First-principles data

| Formula | Functional | Volume expansion caused by the dopant [Å^3] | Post-dopant-removal residual energy [eV] | Residual volume change after dopant removal (absolute value) [Å^3] |
|---|---|---|---|---|
| P-doped a-Ti0.50(Si,Ge)0.50/Si0.5Ge0.5 contact sample 15 (dopant on Si site 1, plane 1, coordination: 3 Ge + 1 Si) | DFT-r2SCAN | -1.90 | 0.00021 | 0.032 |